K₃CoN₆O₁₂ (Fm-3, cubic), point defect V_K× (site 1 of 2), simulation box of 44 atoms by r2SCAN+rVV10 => net spin moment of the cell 1 μB, largest spin moment on one atom 0.080 μB
ScAuO₃ (Cmmm, orthorhombic), point defect Auᵢ×, simulation box of 30 atoms by DFT (LDA) => net spin moment of the cell 1.074 μB, largest spin moment on one atom 0.241 μB
delafossite CuGaO2 (R-3m), Mo substituting for Ga, 14.3% Mo by LDA+U => net spin moment of the cell 2.989 μB, largest spin moment on one atom 2.237 μB
ilmenite NiTiO₃, point defect Hf_Ti, 1 out of 8 by GAM (remark: not the ground state) => net spin moment of the cell 16 μB, largest spin moment on one atom 1.514 μB
β-MgMoO₄, point defect Ti_Mg (site 2 of 2), 1 out of 4 by optB88-vdW => net spin moment of the cell 2 μB, largest spin moment on one atom 0.758 μB
Mg₃Cd₂ZnTe₆ (P-4m2, tetragonal), point defect V_Cd×, simulation box of 48 atoms by SCAN+rVV10 (remark: doubtful: the moment doesn't fit the electron count, so bands are partly filled on this k-mesh) => net spin moment of the cell 1.531 μB, largest spin moment on one atom 0.222 μB
eulytine (Bi₄Si₃O₁₂), point defect Mg_Bi, 1 out of 8 by DFT (r2SCAN) => net spin moment of the cell 0.998 μB, largest spin moment on one atom 0.051 μB
InAl4BAs6 (P3m1), Zn substituting for In, 1 in 4 by DFT (r2SCAN) (remark: doubtful: the moment doesn't fit the electron count, so bands are partly filled on this k-mesh) => net spin moment of the cell 0.556 μB, largest spin moment on one atom 0.044 μB
Ge₉Si₅ (Cm, monoclinic), point defect V_Si× (site 4 of 5), simulation box of 42 atoms by DFT (LDA) (remark: doubtful) => net spin moment of the cell 0.001 μB
FePt₂Ni₅ (Cmmm, orthorhombic), point defect Oᵢ×, simulation box of 32 atoms by DFT (r2SCAN) (remark: doubtful) => net spin moment of the cell 32.15 μB
Li2O (Fm-3m), Pd substituting for Li, 1 in 32 by WC => net spin moment of the cell 1 μB, largest spin moment on one atom 0.597 μB
SrZn₂F₆ (P-31m, trigonal), point defect V_Zn×, simulation box of 27 atoms by DFT (LDA) => net spin moment of the cell 2 μB, largest spin moment on one atom 0.172 μB
KLaSiS₄ (P2₁, monoclinic), point defect Pb_K, 1 out of 4 by DFT-PBEsol => net spin moment of the cell 1 μB, largest spin moment on one atom 0.206 μB
ramsdellite TiO2 (Pnma), Ir substituting for Ti, 1 in 8 by DFT-PBEsol => net spin moment of the cell 1 μB, largest spin moment on one atom 0.474 μB
Cs₂Ag₂HfSe₄ (C222, orthorhombic), point defect V_Hf×, simulation box of 36 atoms by DFT (r2SCAN) => net spin moment of the cell 2 μB, largest spin moment on one atom 0.261 μB
Ta₂O₅ (Cmmm, orthorhombic), point defect Er_Ta, 1 out of 12 by MS1 => net spin moment of the cell 5 μB, largest spin moment on one atom 3.065 μB
K3NiO2 (P41212), neutral H interstitial, 24-atom cell by mBEEF => net spin moment of the cell 5 μB, largest spin moment on one atom 1.348 μB
Mg₃BN₃ (P4/mmm, tetragonal), point defect Cu_Mg (5-fold site), 1 out of 24 by EV93 (remark: doubtful) => net spin moment of the cell 0.997 μB
LaAuO₃ (P2₁/m, monoclinic), point defect Zn_Au, 1 out of 6 by DFT-PBEsol => net spin moment of the cell 1 μB, largest spin moment on one atom 0.211 μB
M'-YTaO₄, point defect Ru_Ta, 1 out of 4 by DFT (r2SCAN) => net spin moment of the cell 3 μB
Ba₂In₂O₅ (Pmm2, orthorhombic), point defect V_In× (6-fold site), simulation box of 36 atoms by DFT (r2SCAN) => net spin moment of the cell 3 μB, largest spin moment on one atom 0.596 μB
Na₂FeBr₄ (Cmmm, orthorhombic), point defect Te_Br (4-fold site), 1 out of 16 by DFT (r2SCAN) => net spin moment of the cell 17 μB, largest spin moment on one atom 3.722 μB
stannite Cu2HgGeS4 (I-42m), Co substituting for Hg, 1 in 4 by WC => net spin moment of the cell 3.003 μB, largest spin moment on one atom 2.095 μB
orthorhombic CuGeO3 (Pmma), Zn substituting for Ge, 1 in 8 by DFT (LDA) (remark: not the ground state; doubtful: the moment doesn't fit the electron count, so bands are partly filled on this k-mesh) => net spin moment of the cell 3.728 μB, largest spin moment on one atom 0.594 μB